Calculated properties

Crystal & Case & Functional & Remark & Result \\
\hline
Si(100)-(2×1) with OH-Si-Si-H dimers, all oriented the same way along the row & reaction O-H* + O-MoO2Cl* → (O)2MoO2* + HCl (later ligand exchange; following O-H* + MoO2Cl2 → O-MoO2Cl* + HCl; the grafted Mo is bonded to one O of the surface), A = 1.18 nm² per surface cell & RPBE//r²SCAN+rVV10 & r2SCAN+rVV10 missed its lab check on barriers & forward reaction barrier, Ea,fwd 1.16 eV; reverse activation energy from the adsorbed products 0.58 eV \\
α-quartz SiO2(10-10) with 7.6 vicinal silanols per nm² & etch step (*O)3Si(OH) + HF(g) + HF(g) → (*O)3SiF + HF(g) + H2O(g) (HF replacing OH, with a second HF as the proton's relay), simulation cell of 1.31 nm² & HSE06-D3(BJ)//r²SCAN+rVV10 & r2SCAN+rVV10 missed its lab check on barriers & activation energy Ea with respect to the adsorbed reactant state 1.10 eV; transition-state energy minus the sum of the isolated reactant energies -0.01 eV; reverse activation energy relative to the adsorbed products 0.92 eV; maximum energy increase from any state to any later state along the reaction path, counting desorption 1.17 eV \\